At the PBEsol level, a (11-20) slab of cadmoselite (cadmium selenide) (slab thickness = 4.3 Å) shows an electron affinity of 3.7 eV. As measured, CdSe (P63mc) has an electron affinity of 4.95 eV (approximate value).
According to PBEsol, a (11-20) slab of trigonal magnesium germanium nitride (MgGeN2) (P3m1, no. 156) (slab thickness = 9.6 Å) has an ionization potential of 4.9 eV.
At the LDA level, the (10-10) trigonal VMoAs2 surface (P-3m1, no. 164) (slab thickness = 8.6 Å) shows a density of states within about 0.2 eV of the Fermi level of 0.969 states/eV per atom.
At the PBEsol level, the (0 0 1) B20 nickel monosilicide surface (slab thickness = 6.8 Å) shows a work function of 4.8 eV. As measured, NiSi (Pnma) has a work function of 4.84 eV (approximate value).
At the r2SCAN level, the (0 1 0) orthorhombic Ni2AlAs surface (Pmn2_1, no. 31) (slab thickness = 10.8 Å) shows a work function of 4.2 eV.
According to PET-OMat-S (machine-learned potential), a neutral S vacancy (site 3 of 3) in Cd2SSe (P3m1) (36-atom cell, from the pure elements) has a formation energy of 2.7 eV.
At the r2SCAN level, a neutral nickel vacancy (next to 4 Ni) in Cr23C6-type Ni23B6 (cell size N_atoms = 29) (remark: doubtful) shows a density of states within about 0.4 eV of the Fermi level of 0.912 states/eV per atom, a spin polarisation near the Fermi level of -39.82 % and a net spin moment of the cell of 4.998 μB.
According to r2SCAN, the (1 1 0) orthorhombic FeCoNi2 surface (Pmmm, no. 47) (slab thickness = 8.0 Å) has a net magnetic moment of 1.5 μB per atom.
According to PBEsol, the (11-20) rhombohedral NiFe surface (R-3m, no. 166) (slab thickness = 4.9 Å) has a work function of 4.4 eV.
According to PET-MAD-S 1.6+D3(BJ) (machine-learned potential), a two-dimensional (2D) nanosheet of tetragonal barium tetrafluorostannate (BaSnF4) (P4/nmm, no. 129) (layer number N = 1) has a cleavage energy of 0.3 J/m².
At the PET-OMat-S+D3(BJ) (machine-learned potential) level, substitutional phosphorus on the selenium site (site 1 of 2) in triclinic tungsten sulfoselenide (WSeS) (P-1, no. 2) (1 of 8 replaced) shows a substitution energy of 0.9 eV.
At the PBE level, trigonal PbSi2Ge3 (P3m1, no. 156) shows a density of states within about 0.2 eV of the Fermi level of 0.140 states/eV per atom.